crystal & space group & system & functional & remark & result \\
\hline
TaSiAs & No. 129 & neutral hydrogen interstitial (H$_{\mathrm{i}}$), 24-atom cell, chemical potentials of the pure elements & PBEsol & doubtful: it includes the strain energy of another functional's geometry & ΔE$_{f}$ 1.06 eV \\
GeSi$_{2}$N$_{4}$ & No. 6 & neutral nitrogen-site vacancy (V$_{\mathrm{N}}$) (site 3 of 8), supercell size: 28 atoms & LDA & doubtful & net spin magnetic moment per cell 0.497 μB; maximum site-projected spin moment 0.171 μB \\
B2 ruthenium aluminide & - & (110) slab, 8.5 Å thick layer & PBE & - & avg. NN distance r$_{NN}$ 2.589 angstrom; extent of the slab's atomic coordinates along the surface normal 6.332 angstrom; shortest interatomic distance 2.584 angstrom \\
Hf2Zr2NbN5 & R3m & - & PBEsol & - & DOS near E$_{F}$ (about ±0.4 eV) 0.334 states/eV per atom \\